Task: estimate the r²SCAN result for tristrontium silicate (Sr₃SiO₅) (space group I4/mcm).
Answer: modulus of elasticity in shear 57 GPa and Young's modulus E 142 GPa

Q: What does r²SCAN give for the yttrium magnesium sulfide Y₂MgS₃ (space group P3̄m1)?
A: The modulus of elasticity in shear is 48 GPa and the Young's modulus E is 122 GPa.

Q: What does r²SCAN+rVV10 give for ordered Cs₀.₅Li₀.₅Br₀.₅Cl₀.₅ (space group Cmcm)?
A: The modulus of elasticity in shear is 9 GPa and the Young's modulus E is 23 GPa.

Q: What does r²SCAN+U give for TiGe₂O₆ (space group C2/c)?
A: The modulus of elasticity in shear is 55 GPa and the Young's modulus E is 138 GPa.

Task: estimate the r²SCAN result for the zirconium titanium indium nitride ZrTiInN (space group P3̄m1).
Answer: modulus of elasticity in shear 94 GPa and Young's modulus E 231 GPa

Task: estimate the r²SCAN result for the chromium tungsten oxide CrWO₄ (space group Cmmm).
Answer: modulus of elasticity in shear 118 GPa and Young's modulus E 304 GPa

Q: What does r²SCAN give for the thallium palladium selenide TlPd₂Se₃ (space group P3̄m1)?
A: The modulus of elasticity in shear is 16 GPa and the Young's modulus E is 40 GPa.

Q: What does r²SCAN give for Cu4Zn3Ga2 (space group R-3m)?
A: The modulus of elasticity in shear is 36 GPa and the Young's modulus E is 96 GPa.